monoclinic CsCr5S8 (No. 12), neutral He in an interstitial position (He_i), 28-atom cell | HSE06 (remark: not the ground state) | calculated largest spacing between adjacent energy levels near the Fermi level 1.699 eV | calculated E_LUMO − E_HOMO 1.699 eV | total spin magnetic moment of the cell 30 μ_B | highest spin moment of any atom 3.005 μ_B
orthorhombic ordered Li4Sn0.5Ge0.5O4 (No. 38) | PBEsol | ε(0) 7.4